Calculations on AuInS$_{2}$ (No. 84) with DFT (PBEsol) (remark: doubtful: it relaxed to a cell whose proportions differ from the given one's by over 8%) yield a single-crystal elastic constant C13 of 4.96 GPa, a single-crystal elastic constant C33 of 57.67 GPa, a single-crystal elastic constant C44 of 2.78 GPa, a Poisson's ratio (Hill) of 0.262, a polycrystalline longitudinal sound velocity of 1.676 km/s and an aggregate shear-wave velocity V$_{S}$ of 0.952 km/s.
With r2SCAN meta-GGA, we obtain for CoRuNi$_{2}$Cu$_{8}$ (No. 139) a single-crystal elastic constant C13 of 162.3 GPa, a single-crystal elastic constant C33 of 228.8 GPa, a single-crystal elastic constant C44 of 107.6 GPa, a maximum atom-resolved spin moment of 2.049 Bohr magnetons and a Poisson's ratio (Hill) of 0.356.